{"compound": "Ruddlesden–Popper Li2CaTa2O7", "space_group": "No. 62", "method": "r2SCAN", "tantalum 5d occupation number per atom": 2.4, "barycentre of the filled part of the Ta 5d band referenced to the valence band edge Ev [eV]": -3.50, "oxygen 2p occupation number per atom": 5.0, "barycentre of the filled part of the O 2p band referenced to the valence band edge Ev [eV]": -2.01}
{"compound": "La2AlGe2", "space_group": "C2/c", "method": "r2SCAN", "lanthanum 5d occupation number per atom": 2.2, "barycentre of the filled part of the La 5d band referenced to the Fermi energy [eV]": -2.02, "lanthanum 4f occupation number per atom": 0.2, "barycentre of the filled part of the La 4f band referenced to the Fermi energy [eV]": -1.50, "aluminum 3p occupation number per atom": 1.9, "barycentre of the filled part of the Al 3p band referenced to the Fermi energy [eV]": -3.16}
{"compound": "Mo3SeCl7", "space_group": "No. 156", "method": "r²SCAN+U+rVV10", "molybdenum 4d occupation number per atom": 4.6, "barycentre of the filled part of the Mo 4d band referenced to the valence band edge Ev [eV]": -2.86, "selenium 4p occupation number per atom": 4.4, "barycentre of the filled part of the Se 4p band referenced to the valence band edge Ev [eV]": -1.71, "chlorine 3p occupation number per atom": 5.4, "barycentre of the filled part of the Cl 3p band referenced to the valence band edge Ev [eV]": -3.12}
{"compound": "TlBaTaS4", "space_group": "No. 11", "method": "r²SCAN+rVV10", "thallium 6s occupation number per atom": 2.0, "barycentre of the filled part of the Tl 6s band referenced to the valence band edge Ev [eV]": -3.53, "thallium 6p occupation number per atom": 0.8, "barium 5p occupation number per atom": 6.0, "barycentre of the filled part of the Ba 5p band referenced to the valence band edge Ev [eV]": -11.77, "tantalum 5d occupation number per atom": 3.7}